Computed values

DFT-r2SCAN run on LaAlH6 (R-3m), temperature: 300, doping: 19 finished: conductivity mass with 10¹⁹ electrons per cm³ at 300 K = 0.46 mₑ, complexity factor with 10¹⁹ electrons per cm³ at 300 K = 4.6, peak power factor with electrons at 300 K for 10 fs along the best axis = 21.7 μW/(cm K²), conductivity mass with 10¹⁹ holes per cm³ at 300 K = 0.92 mₑ, complexity factor with 10¹⁹ holes per cm³ at 300 K = 4.2, peak power factor with holes at 300 K for 10 fs along the best axis = 18.2 μW/(cm K²)
DFT-r2SCAN run on Li3CuS2 (P-4m2), temperature: 300, doping: 19 finished: conductivity mass with 10¹⁹ electrons per cm³ at 300 K = 0.39 mₑ, complexity factor with 10¹⁹ electrons per cm³ at 300 K = 1.8, peak power factor with electrons at 300 K for 10 fs = 10.1 μW/(cm K²), peak power factor with electrons at 300 K for 10 fs along the best axis = 10.2 μW/(cm K²), ratio of the best axis's peak power factor with electrons at 300 K to the worst axis's at that doping = 1.0, conductivity mass with 10¹⁹ holes per cm³ at 300 K = 1.38 mₑ
r2SCAN with spin-orbit coupling run on InTiTaO6 (P42nm), temperature: 300, doping: 19 finished: conductivity mass with 10¹⁹ electrons per cm³ at 300 K = 1.72 mₑ, peak power factor with electrons at 300 K for 10 fs = 9.7 μW/(cm K²), peak power factor with electrons at 300 K for 10 fs along the best axis = 12.3 μW/(cm K²), conductivity mass with 10¹⁹ holes per cm³ at 300 K = 1.90 mₑ, peak power factor with holes at 300 K for 10 fs = 5.5 μW/(cm K²), peak power factor with holes at 300 K for 10 fs along the best axis = 6.1 μW/(cm K²)